clean Si(111)-2×2 with adatoms, band of the scissor of SiH2 bonded to C and Si (one mode per cell) at the reacting site after the step SiH3CH3(g) → SiH2CH3* + H* (at an adatom and the nearest rest atom (bare Si and bare Si)), simulation cell of 1.5 nm²
functional: rev-vdW-DF2
remark: not checked against measurements; the product may have lower forms
infrared intensity (per cell, field normal to the surface): 1.7 km/mol

β-Si3N4(0001) with 6.0 NH2/nm² and 6.0 NH/nm², band of the bend of NH bonded to two Si (the highest in wavenumber of 3 such; one mode per cell) at the reacting site after the step N-H* + SiMe2(NMe2)2 → N-SiMe2(NMe2)* + HNMe2, simulation cell of 1.5 nm²
functional: rev-vdW-DF2
remark: not checked against measurements; the product may have lower forms
infrared intensity (per cell, field normal to the surface): 89 km/mol

α-cristobalite SiO2(101) with 4.9 single silanols per nm², band of the bend of OH bonded to Si (the 3rd highest in wavenumber of 3 such; 3 modes per cell) at the reacting site before the step Hf-O-H* + ZrCl4 → Hf-O-ZrCl3* + HCl (earlier: HfCl4 binds at O-H and loses Cl as HCl, then H2O replaces the grafted group's Cl with OH, releasing HCl (three times)), 1.6 nm² cell
functional: r²SCAN+rVV10
remark: not checked against measurements; less sure, as it couples to atoms that were held
infrared intensity (per cell, field normal to the surface): 45 km/mol

(10-10) face of AlN whose topmost Al atoms each carry one NH2 and whose topmost N atoms each carry one H, band of the symmetric C-H stretch of CH3 bonded to C (3 modes per cell) at the reacting site after the step N-H* + Hf(NEtMe)4 → N-Hf(NEtMe)3* + HNEtMe, simulation cell of 0.9 nm²
functional: DFT (PBEsol)
remark: not checked against measurements; the product may have lower forms; rough, from few k-points
infrared intensity (per cell, summed over both in-plane directions): 110 km/mol

hydroxylated α-Al2O3(0001) surface with 15.3 bridging OH groups per nm², band of the O-H stretch of hydrogen-bonded OH bonded to two Al and Hf (one mode per cell) at the reacting site after the step O-H* + Hf(OMe)4 → O-Hf(OMe)3* + MeOH, simulation cell of 1.4 nm²
functional: rev-vdW-DF2
remark: not checked against measurements; the product may have lower forms
infrared intensity (per cell, field normal to the surface): 0.9 km/mol

H-terminated Ge(110) (apart from the reaction site), band of the Si-H stretch of SiH2 bonded to Ge and Si (2 modes per cell) at the reacting site after the step Si2H6(g) → Si2H5* + H* (at two bonded surface atoms (bare Ge and bare Ge)), simulation cell of 1.4 nm²
functional: rev-vdW-DF2
remark: not checked against measurements; the product may have lower forms
infrared intensity (per cell, field normal to the surface): 8.6 km/mol